DFT results

Q: What does r²SCAN give for orthorhombic Zr₂B₃ (space group Cmcm)?
A: The root-mean-square Fermi velocity is 4.63 10⁵ m/s, the plasma frequency along a is 3.61 eV, the plasma frequency along b is 3.41 eV and the plasma frequency along c is 5.00 eV.

Task: estimate the r²SCAN result for hexagonal Ni₂Si₃ (space group P6₃/mmc).
Answer: root-mean-square Fermi velocity 8.60 10⁵ m/s, plasma frequency along a 6.92 eV, plasma frequency along b 6.92 eV and plasma frequency along c 5.09 eV

Q: What does r²SCAN give for Ba4In2N (space group I41/amd)?
A: The root-mean-square Fermi velocity is 2.45 10⁵ m/s, the plasma frequency along a is 1.89 eV, the plasma frequency along b is 1.89 eV and the plasma frequency along c is 0.71 eV.

Q: What does r²SCAN give for trigonal InRh₃Y₂ (space group P3̄m1)?
A: The root-mean-square Fermi velocity is 4.38 10⁵ m/s, the plasma frequency along a is 2.98 eV, the plasma frequency along b is 2.98 eV and the plasma frequency along c is 2.86 eV.